Computed values

Q: What does HISS give for HfNbCSn (space group P63mc)?
A: The computed bandgap energy is 0.00 eV.

Q: What does DFT-PBEsol give for MgLaAgSi2 (space group I-4m2)?
A: The electronic density of states near the Fermi level (within about 0.2 eV) is 0.478 states/eV per atom, the arithmetic mean of the Voigt and Reuss shear moduli is 46.29 GPa, the Hill Young's modulus EH is 117.5 GPa, the C11 is 147.3 GPa, the C12 is 45.61 GPa and the C13 is 62.12 GPa.

Task: estimate the PET-MAD-S 1.6 (machine-learned potential) result for LiNbO3-type ZnTiO3 ([1-100] axis strained uniaxially by -0.8%).
Answer: average volume per atom 10.2 Å^3/atom

Q: What does SevenNet-0 (machine-learned potential) give for Nb4ZnAlC2 (space group P-6m2) (remark: without LO-TO splitting)?
A: The maximum zone-center phonon frequency (no LO-TO splitting) is 613 cm-1.